{"formula": "amorphous In-Zn-O with In:Zn = 2:1", "case": "O atom (bonded to 1 In and 3 Zn at 2.01 to 2.11 Å), melt-quench model no. 6, without defects", "xc": "LAK on r²SCAN geometries", "remark": "such values missed their lab check; a learned potential made the glass", "¹⁷O C_Q [MHz]": -2.91}
{"formula": "amorphous Ga-Zn-O with Ga:Zn = 2:1", "case": "O atom (bonded to 3 Ga; 2.62 Å from the defect) at an O vacancy holding one H (charge -1; as H on metal; the missing O was bonded to 2 Ga and 1 Zn; nearest metals Zn at 1.8 Å, Ga at 1.8 Å, Ga at 2.4 Å, Ga at 3.0 Å and Ga at 3.2 Å)", "xc": "r2SCAN meta-GGA", "remark": "such values missed their lab check; a learned potential made the glass; it may ionize in a larger cell; metals trap two of the electrons", "¹⁷O C_Q [MHz]": 5.30, "EFG asymmetry parameter η": 0.44}
{"formula": "amorphous In-Ga-O with In:Ga = 1:1", "case": "O atom (bonded to 1 In and 3 Ga at 1.85 to 2.42 Å), melt-quench model no. 5, without defects", "xc": "LAK on r²SCAN geometries", "remark": "such values missed their lab check; a learned potential made the glass", "¹⁷O C_Q [MHz]": 3.32}
{"formula": "amorphous In-Ga-Zn oxide (In:Ga:Zn = 2:1:3)", "case": "O atom (bonded to 2 In and 2 Zn at 1.96 to 2.20 Å), defect-free, quenched sample 5", "xc": "LAK on r²SCAN geometries", "remark": "such values missed their lab check; a learned potential made the glass", "¹⁷O C_Q [MHz]": -2.28}
{"formula": "amorphous In-Ga-O with In:Ga = 2:1", "case": "O atom (bonded to 2 In and 2 Ga; to 2 In and 1 Ga without the defect; 3.68 Å from the defect) at interstitial H (charge -1; as H on metal; nearest metals In at 1.8 Å, In at 2.0 Å, Ga at 2.4 Å, Ga at 3.3 Å and Ga at 3.6 Å)", "xc": "HSE06 on r²SCAN geometries", "remark": "such values missed their lab check; a learned potential made the glass; usually not the lowest form at this charge", "¹⁷O C_Q [MHz]": 2.03}
{"formula": "amorphous Ga-Zn-O with Ga:Zn = 1:1", "case": "O atom (bonded to 1 Ga and 3 Zn; 2.82 Å from the defect) at an O vacancy holding two H (charge 0; as two H on metals; the missing O was bonded to 2 Ga and 1 Zn; nearest metals Ga at 1.8 Å, Zn at 2.0 Å, Zn at 3.0 Å, Zn at 3.1 Å and Ga at 3.2 Å)", "xc": "r2SCAN meta-GGA", "remark": "such values missed their lab check; a learned potential made the glass; includes a lasting rearrangement of the glass", "¹⁷O C_Q [MHz]": -2.80, "EFG asymmetry parameter η": 0.20}
{"formula": "amorphous In-Ga-O with In:Ga = 1:5", "case": "O atom (bonded to 3 Ga; 3.36 Å from the defect) at interstitial H (charge -1; as a hydroxyl; nearest metals Ga at 2.4 Å, Ga at 2.5 Å, In at 2.6 Å, Ga at 3.0 Å and Ga at 3.1 Å)", "xc": "LAK on r²SCAN geometries", "remark": "such values missed their lab check; a learned potential made the glass; metals trap two of the electrons, and in HSE06 such forms are almost never as stable as charge +1", "¹⁷O C_Q [MHz]": 4.40}
{"formula": "amorphous Ga2O3", "case": "O atom (bonded to 3 Ga at 1.84 to 1.91 Å), defect-free, quenched sample 7", "xc": "r²SCAN with semicore states", "remark": "such values missed their lab check; a learned potential made the glass", "¹⁷O C_Q [MHz]": 5.30}
{"formula": "amorphous multicomponent oxide with In, Ga and Zn cations in a mole ratio of 3:2:1", "case": "O atom (bonded to 2 In and 2 Ga; 2.47 Å from the defect) at interstitial H (charge -1; as H on metal; nearest metals In at 1.8 Å, In at 1.9 Å, Ga at 2.9 Å, Ga at 3.0 Å and Ga at 3.1 Å)", "xc": "LAK on r²SCAN geometries", "remark": "such values missed their lab check; a learned potential made the glass; usually not the lowest form at this charge; includes a lasting rearrangement of the glass", "¹⁷O C_Q [MHz]": -2.88}
{"formula": "amorphous In-Zn-O with In:Zn = 1:1", "case": "O atom (bonded to 3 In and 1 Zn; 2.86 Å from the defect) at an O vacancy holding two H (charge 0; as two H on metals; the missing O was bonded to 3 In; nearest metals In at 1.9 Å, In at 2.3 Å, In at 2.4 Å, Zn at 3.2 Å and Zn at 3.3 Å)", "xc": "LAK on r²SCAN geometries", "remark": "such values missed their lab check; a learned potential made the glass; includes a lasting rearrangement of the glass", "¹⁷O C_Q [MHz]": 1.98}
{"formula": "amorphous In-Ga-O with In:Ga = 1:2", "case": "O atom (bonded to 3 In at 2.05 to 2.09 Å), melt-quench model no. 4, without defects", "xc": "LAK on r²SCAN geometries", "remark": "such values missed their lab check; a learned potential made the glass", "¹⁷O C_Q [MHz]": 3.96}
{"formula": "amorphous Ga-Zn oxide (Ga:Zn = 5:1)", "case": "O atom (bonded to 2 Ga and 2 Zn; 2.69 Å from the defect) at an O vacancy holding one H (charge +1; as H on metal; the missing O was bonded to 3 Ga; nearest metals Ga at 1.9 Å, Ga at 2.0 Å, Ga at 2.3 Å, Ga at 3.4 Å and Ga at 3.4 Å)", "xc": "LAK on r²SCAN geometries", "remark": "such values missed their lab check; a learned potential made the glass", "¹⁷O C_Q [MHz]": -2.30}
{"formula": "amorphous In-Ga-Zn oxide (In:Ga:Zn = 5:1:6)", "case": "O atom (bonded to 2 In, 1 Ga and 2 Zn; to 1 In, 1 Ga and 2 Zn without the defect; 2.61 Å from the defect) at interstitial H (charge +1; as a hydroxyl; nearest metals Zn at 2.4 Å, Ga at 2.5 Å, In at 2.7 Å, In at 2.7 Å and In at 3.0 Å)", "xc": "HSE06 on r²SCAN geometries", "remark": "such values missed their lab check; a learned potential made the glass; includes a lasting rearrangement of the glass", "¹⁷O C_Q [MHz]": -2.33}
{"formula": "amorphous multicomponent oxide with In, Ga and Zn cations in a mole ratio of 1:3:2", "case": "O atom (bonded to 2 Ga and 2 Zn at 1.83 to 2.24 Å), melt-quench model no. 8, without defects", "xc": "r²SCAN with semicore states", "remark": "such values missed their lab check; a learned potential made the glass", "¹⁷O C_Q [MHz]": 2.72}
{"formula": "amorphous Ga-Zn-O with Ga:Zn = 1:2", "case": "O atom (bonded to 4 Zn at 1.93 to 2.26 Å), melt-quench model no. 4, without defects", "xc": "LAK on r²SCAN geometries", "remark": "such values missed their lab check; a learned potential made the glass", "¹⁷O C_Q [MHz]": 3.71}
{"formula": "amorphous multicomponent oxide with In, Ga and Zn cations in a mole ratio of 5:1:3", "case": "O atom (bonded to 2 In and 2 Ga; to 1 In and 2 Ga without the defect; 3.65 Å from the defect) at an O vacancy holding two H (charge +2; as one H on metal and a hydroxyl; the missing O was bonded to 2 In and 2 Zn; nearest metals In at 1.9 Å, Zn at 2.1 Å, Zn at 2.2 Å, In at 2.6 Å and Zn at 3.7 Å)", "xc": "r2SCAN meta-GGA", "remark": "such values missed their lab check; a learned potential made the glass", "¹⁷O C_Q [MHz]": 4.34, "EFG asymmetry parameter η": 0.73}
{"formula": "amorphous In-Ga-Zn oxide (In:Ga:Zn = 1:4:1)", "case": "O atom (bonded to 1 In, 1 Ga and 1 Zn; 2.83 Å from the defect) at an O vacancy (charge 0; the missing O was bonded to 1 In and 2 Ga; nearest metals Ga at 1.8 Å, In at 1.8 Å, Ga at 2.6 Å, Ga at 3.3 Å and Ga at 3.3 Å)", "xc": "HSE06 on r²SCAN geometries", "remark": "such values missed their lab check; a learned potential made the glass", "¹⁷O C_Q [MHz]": 5.65}
{"formula": "reduced-density amorphous InGaZnO4 (ρ = 5.24 g cm⁻³)", "case": "O atom (bonded to 1 In, 2 Ga and 1 Zn; 3.69 Å from the defect) at an O vacancy with one H 2.4 Å away (charge -1; as H on metal; the missing O was bonded to 1 Ga and 2 Zn; the metals nearest to the vacant site are Zn at 1.5 Å, Ga at 1.6 Å, Zn at 1.6 Å, Zn at 3.5 Å and Ga at 3.6 Å)", "xc": "HSE06 on r²SCAN geometries", "remark": "such values missed their lab check; a learned potential made the glass; metals trap two of the electrons, and in HSE06 such forms are almost never as stable as charge +1", "¹⁷O C_Q [MHz]": 4.03}
{"formula": "amorphous multicomponent oxide with In, Ga and Zn cations in a mole ratio of 1:2:1", "case": "O atom (bonded to 2 In, 1 Ga and 1 Zn at 1.92 to 2.54 Å), melt-quench model no. 7, without defects", "xc": "LAK on r²SCAN geometries", "remark": "such values missed their lab check; a learned potential made the glass", "¹⁷O C_Q [MHz]": -2.48}
{"formula": "amorphous In-Zn oxide (In:Zn = 1:3)", "case": "O atom (bonded to 1 In and 2 Zn; 2.72 Å from the defect) at interstitial H (charge +1; as a hydroxyl; nearest metals Zn at 2.2 Å, Zn at 2.5 Å, In at 2.7 Å, In at 2.8 Å and Zn at 2.8 Å)", "xc": "LAK on r²SCAN geometries", "remark": "such values missed their lab check; a learned potential made the glass", "¹⁷O C_Q [MHz]": 3.34}
{"formula": "amorphous multicomponent oxide with In, Ga and Zn cations in a mole ratio of 2:1:2", "case": "O atom (bonded to 1 In and 2 Zn; 3.91 Å from the defect) at an O vacancy holding one H (charge -1; as H on metal; the missing O was bonded to 1 In, 1 Ga and 1 Zn; nearest metals Ga at 1.5 Å, Zn at 1.9 Å, In at 2.0 Å, Zn at 3.4 Å and Zn at 3.7 Å)", "xc": "LAK on r²SCAN geometries", "remark": "such values missed their lab check; a learned potential made the glass; it may ionize in a larger cell; metals trap two of the electrons, and in HSE06 such forms are almost never as stable as charge +1", "¹⁷O C_Q [MHz]": 3.57}
{"formula": "amorphous In-Zn-O with In:Zn = 5:1", "case": "O atom (bonded to 4 In; 3.76 Å from the defect) at interstitial H (charge +1; as a hydroxyl; nearest metals Zn at 2.5 Å, In at 2.6 Å, In at 2.7 Å, In at 2.9 Å and In at 3.1 Å)", "xc": "LAK on r²SCAN geometries", "remark": "such values missed their lab check; a learned potential made the glass", "¹⁷O C_Q [MHz]": -2.01}
{"formula": "amorphous In-Ga-Zn oxide (In:Ga:Zn = 1:3:6)", "case": "O atom (neighbours Ga at 1.86 Å (which has 4 O), Ga at 1.88 Å (4 O), Zn at 2.02 Å (4 O), Zn at 2.18 Å (4 O); H at 2.25 Å; 2.25 Å from the defect) at interstitial H (charge -1; as H on metal; nearest metals Zn at 1.7 Å, Ga at 1.9 Å, Zn at 2.1 Å, Ga at 2.4 Å and Zn at 2.9 Å)", "xc": "LAK on r²SCAN geometries", "remark": "such values missed their lab check; a learned potential made the glass; usually not the lowest form at this charge", "¹⁷O C_Q [MHz]": 3.02, "EFG asymmetry parameter η": 0.37}
{"formula": "amorphous multicomponent oxide with In, Ga and Zn cations in a mole ratio of 2:3:1", "case": "O atom (bonded to 1 In and 2 Ga; 2.99 Å from the defect) at interstitial H (charge -1; as H on metal; nearest metals In at 1.9 Å, In at 1.9 Å, In at 2.8 Å, Ga at 3.0 Å and Ga at 3.1 Å)", "xc": "HSE06 on r²SCAN geometries", "remark": "such values missed their lab check; a learned potential made the glass; usually not the lowest form at this charge; includes a lasting rearrangement of the glass", "¹⁷O C_Q [MHz]": 4.99}